Computed values

Calculations on a Ge vacancy near the interface of SiO2 on Si0.75Ge0.25(001) strained to Si (2.1 Å into the Si0.75Ge0.25 from interface 1, at a site bonded to 1 Ge + 3 Si) with DFT (r2SCAN) (remark: one site in one model; shallow levels aren't counted; the defect moves or rebonds away from this site; includes a wider rearrangement of the stack; its rebonding leaves an atom further out short of a bond) yield a stable charge state at the CBM of Si0.75Ge0.25 of -1 e.